Computed values

Formula & Space group & Case & Functional & Remark & Result & experiment \\
\hline
diamond-cubic Ge & Fd-3m & Au on Ge's site & HSE & an unsure finite-size correction; spin-orbit coupling matters here, and is left out; less sure for a partly filled d or f shell; this method missed its lab check & transition level above valence band (0/-1) 0.32 eV; transition level below conduction band (0/-1) 0.43 eV & Ge (Fd-3m): defect level above the valence band 0.16 eV (for Au, acceptor, first hole, 0/-), defect level below the conduction band 0.2 eV (for Au, acceptor) \\
rhombohedral germanium monotelluride & - & gallium atom occupying a germanium lattice site (GaGe) & r2SCAN+rVV10 with HSE06 band edges + a hydrogenic model with r2SCAN's band mass & spin-orbit coupling matters here, and is left out; this method missed its lab check & transition level above valence band (0/-1) 0.00 eV; transition level below conduction band (0/-1) 0.72 eV & - \\
an extra Sc atom in amorphous Al2O3 & - & mean over cells' lowest sites & DD-PBE0 on r2SCAN geometries & not checked against measurements; a learned potential made the glass; charge or spin leaves the guest in some cells; an electronic state is unsure & transition level above valence band (+1/0) 6.49 eV & - \\
gallium(III) nitride & - & manganese atom occupying a gallium lattice site (MnGa), most stable geometry for each charge state & DD-r2SCAN & not checked against measurements & transition level above valence band (0/-1) 1.83 eV; pressure coefficient of the transition level's height above the valence band (0/-1) 19 meV/GPa; pressure coefficient of the transition level's depth below the conduction band (0/-1) 19 meV/GPa & GaN (P63mc): defect level above the valence band 1.8 eV (for Mn, acceptor ionization energy) \\
3C-SiC & F-43m & Ni on Si's site, net spin 0 μB at charge +2 and 1 μB at charge +1 & r²SCAN & this method missed its lab check & transition level above valence band (+2/+1) 0.01 eV; transition level below conduction band (+2/+1) 1.71 eV & - \\
Si2ON2 & Cmc21 & interstitial Ru & r2SCAN with HSE06 band edges & a lower state may be missing; less sure for a partly filled d or f shell; a charge may not be stable; an unsure finite-size correction; the carriers may be the host's own; the host's gap may be too narrow & transition level above valence band (-2/-3) 6.57 eV; transition level below conduction band (-2/-3) 0.04 eV & - \\
adatom of O on free-standing puckered monolayer SnSe & - & - & rev-vdW-DF2 & a carrier spreads over the cell; the same atoms are lower as another defect; one charge is never the lowest in HSE06 (negative U); an unsure charge correction; its spin or shape changed in this method; such values missed their lab check & transition level above valence band (-1/-2) 0.43 eV; transition level below conduction band (-1/-2) 0.58 eV; transition level relative to the vacuum level (-1/-2) -4.10 eV & - \\
ceria (cerium(IV) oxide) & - & tungsten interstitial (W$_{i}$) & r2SCAN with HSE06 band edges & a lower state may be missing; spin-orbit coupling matters here, and is left out; less sure for a partly filled d or f shell; r2SCAN misplaces the host's 4f levels; an unsure finite-size correction; the host's gap may be too narrow & transition level above valence band (+6/+4) 1.44 eV; transition level below conduction band (+6/+4) 2.19 eV & - \\
O at an interstitial site in amorphous InGaZnO$_{4}$ formed by cooling at 3 K/ps & - & at a site where it rests at charge 0 as a peroxide ion, with O bonded to Ga at 2.06 Å, In at 2.37 Å, In at 2.44 Å, and O bonded to Ga at 1.86 Å, In at 2.44 Å & r²SCAN & a learned potential made the glass; not checked against measurements, and a related check on crystals missed; one site in one model; includes a lasting rearrangement of the glass & transition level above valence band (0/-2) 0.72 eV & - \\
monoclinic hafnium dioxide & - & sulfur atom occupying an oxygen lattice site (SO), 3-coordinate O site, mean O–Hf bond length 2.08 Å, spin-only moments 0 μB (charge +2) and 1 μB (charge +1) & HISS & it has rearranged away from the named sites; one charge is never the lowest (negative U); this method missed its lab check & transition level above valence band (+2/+1) 3.13 eV; transition level below conduction band (+2/+1) 3.44 eV & - \\
3R-indium(II) selenide & - & molybdenum interstitial (Mo$_{i}$) & DD-RSH-CAM & a lower state may be missing; less sure for a partly filled d or f shell; a charge may not be stable; this method missed its lab check & transition level above valence band (+3/+2) 0.29 eV; transition level below conduction band (+3/+2) 1.16 eV & - \\
ordered Hf$_{0.5}$Zr$_{0.5}$O$_{2}$ & Pc & gallium atom occupying a hafnium lattice site (GaHf), spin-polarized, total moment 1 μB at charge state 0 and 0 μB at charge state -1 & HSE & the same atoms are lower as another defect & transition level above valence band (0/-1) 0.87 eV; transition level below conduction band (0/-1) 4.74 eV & - \\
ferroelectric orthorhombic zirconium oxide & - & copper atom occupying a zirconium lattice site (CuZr) & DD-RSH-CAM & less sure for a partly filled d or f shell; this method missed its lab check & transition level above valence band (+3/+1) 1.41 eV; transition level below conduction band (+3/+1) 5.05 eV; transition level above valence band (+1/-2) 1.83 eV; transition level below conduction band (+1/-2) 4.64 eV; transition level above valence band (-2/-3) 5.29 eV; transition level below conduction band (-2/-3) 1.18 eV & - \\
3R-MoS2 & R3m & Hf on Mo's site & DD-RSH-CAM & spin-orbit coupling matters here, and is left out; less sure for a partly filled d or f shell & transition level above valence band (-1/-2) 0.58 eV; transition level below conduction band (-1/-2) 0.80 eV & - \\
alpha-aluminium oxide & R$\bar{3}$c & defect pair of a carbon atom occupying an aluminum lattice site and a carbon atom occupying an aluminum lattice site (CAl–CAl), most stable geometry for each charge state & HSE & not checked against measurements & transition level above valence band (+4/+3) 0.09 eV & - \\
quartz (silicon dioxide) & P3$_{2}$21 & defect pair of a fluorine interstitial and a hydrogen interstitial (F$_{i}$–H$_{i}$), total magnetic moment 1 μB for q = +1 and 0 μB for q = 0, metastable configuration at q = 0 & DD-r2SCAN & - & transition level above valence band (+1/0) 2.20 eV; transition level below conduction band (+1/0) 8.38 eV & - \\
zincblende Ge$_{0.5}$Si$_{0.5}$ & - & silver atom occupying a germanium lattice site (AgGe) & DD-RSH-CAM & less sure for a partly filled d or f shell & transition level above valence band (+1/0) 0.20 eV; transition level below conduction band (+1/0) 0.81 eV; transition level above valence band (0/-1) 0.54 eV; transition level below conduction band (0/-1) 0.47 eV & - \\
O$_{2}$ at an selenium site in freestanding monolayer 2H-WSe$_{2}$ & - & - & r2SCAN+rVV10 with spin–orbit coupling & such values missed their lab check & transition level above valence band (0/-1) 1.68 eV; transition level below conduction band (0/-1) -0.27 eV; transition level relative to the vacuum level (0/-1) -3.40 eV & - \\
calcium difluoride & Fm$\bar{3}$m & hafnium atom occupying a calcium lattice site (HfCa) & r2SCAN with HSE06 band edges & spin-orbit coupling matters here, and is left out; less sure for a partly filled d or f shell; a charge may not be stable; the host's gap may be too narrow & transition level above valence band (+1/0) 8.18 eV; transition level below conduction band (+1/0) 1.26 eV; transition level above valence band (0/-1) 8.30 eV; transition level below conduction band (0/-1) 1.15 eV & - \\
isolated Y adatom on an unsupported hBN monolayer & - & - & rev-vdW-DF2 & the electrons may not be bound; such values missed their lab check & transition level above valence band (0/-1) 4.31 eV; transition level relative to the vacuum level (0/-1) -1.66 eV & - \\
vanadium substitutional V_Hf in free-standing ML 1T-HfS$_{2}$ & - & - & rev-vdW-DF2 & one charge is never the lowest in HSE06 (negative U); such values missed their lab check & transition level above valence band (+2/+1) -1.19 eV; transition level below conduction band (+2/+1) 2.41 eV; transition level relative to the vacuum level (+2/+1) -7.71 eV; transition level above valence band (+1/0) 0.15 eV; transition level below conduction band (+1/0) 1.07 eV; transition level relative to the vacuum level (+1/0) -6.37 eV & - \\
elemental silicon & - & defect pair of a substitutional boron dopant and a substitutional gallium dopant (BSi–GaSi), most stable geometry for each charge state & DD-r2SCAN & the spin is unsure & transition level above valence band (0/-1) 0.16 eV; pressure coefficient of the transition level's height above the valence band (0/-1) -33 meV/GPa; pressure coefficient of the transition level's depth below the conduction band (0/-1) 16 meV/GPa & - \\
bixbyite dysprosium(III) oxide & - & calcium atom occupying a dysprosium lattice site (CaDy), Wyckoff 8a site, 6-fold coordinated by O, mean neighbour distance 2.28 Å & HSE & a lower state may be missing; a charge may not be stable; the carriers may be the host's own; the host's gap may be too narrow; not checked against measurements; 4f levels left out & transition level above valence band (+1/0) 0.50 eV; transition level below conduction band (+1/0) 4.98 eV & - \\
hydrogen adatom on free-standing single-layer 1T-SnSe$_{2}$ & - & - & HSE & depends on the cell's size; such values missed their lab check & transition level above valence band (0/-1) 1.59 eV; transition level below conduction band (0/-1) -0.07 eV; transition level relative to the vacuum level (0/-1) -4.99 eV & - \\
rhombohedral Sb2Te3 & R-3m & F on Te's site, on the 3a site with 6 Sb neighbours at a mean 3.16 Å & r2SCAN+rVV10 with HSE06 band edges & an unsure finite-size correction; spin-orbit coupling matters here, and is left out; this method missed its lab check & transition level above valence band (+1/-1) 0.24 eV; transition level below conduction band (+1/-1) 0.19 eV & - \\
an adatom of Li on free-standing monolayer 2H-MoSe2 & - & - & dielectric-dependent range-separated hybrid r2SCAN & the defect holds the carrier little better than the perfect sheet does; a charge is only barely stable; such values missed their lab check & transition level above valence band (0/-1) 2.43 eV; transition level below conduction band (0/-1) 0.00 eV; transition level relative to the vacuum level (0/-1) -3.55 eV & - \\
YAl$_{3}$N$_{4}$ & Cm & boron interstitial (B$_{i}$), ordered phase of the alloy & DD-RSH-CAM & a charge may not be stable; a lower state may be missing; this method missed its lab check & transition level above valence band (-1/-2) 4.17 eV; transition level below conduction band (-1/-2) 0.10 eV & - \\
Cl on Se's site in free-standing monolayer 1T-ZrSe2 & - & - & HSE & a shallow level, mostly set by the cell's size; depends on the cell's size; such values missed their lab check & transition level above valence band (+1/0) 1.01 eV; transition level below conduction band (+1/0) 0.20 eV; transition level relative to the vacuum level (+1/0) -5.17 eV & - \\
antimony adatom on free-standing single-layer 1T-PtS$_{2}$ & - & - & dielectric-dependent range-separated hybrid r2SCAN & such values missed their lab check & transition level above valence band (+1/0) 1.16 eV; transition level below conduction band (+1/0) 2.00 eV; transition level relative to the vacuum level (+1/0) -6.10 eV; transition level above valence band (0/-1) 1.85 eV; transition level below conduction band (0/-1) 1.31 eV; transition level relative to the vacuum level (0/-1) -5.42 eV & - \\
Pd_Se substitutional impurity in unsupported 2D penta-PdSe$_{2}$ & - & - & dielectric-dependent range-separated hybrid r2SCAN & such values missed their lab check & transition level above valence band (0/-1) 2.28 eV; transition level below conduction band (0/-1) 0.52 eV; transition level relative to the vacuum level (0/-1) -4.02 eV & - \\
CuAu-I Ga$_{0.5}$Al$_{0.5}$As & - & lithium atom occupying a gallium lattice site (LiGa), ordered phase of the alloy & r2SCAN with HSE06 band edges & - & transition level above valence band (-1/-2) 0.40 eV; transition level below conduction band (-1/-2) 1.45 eV & - \\
monoclinic gallia & - & defect pair of a nitrogen atom occupying an oxygen lattice site and the oxygen vacancy (NO–VO), most stable geometry for each charge state & r²SCAN & its two charges lie on unlike sites or axes; not checked against measurements & transition level above valence band (+2/+1) 0.69 eV; pressure coefficient of the transition level's height above the valence band (+2/+1) 3 meV/GPa; pressure coefficient of the transition level's depth below the conduction band (+2/+1) 42 meV/GPa & - \\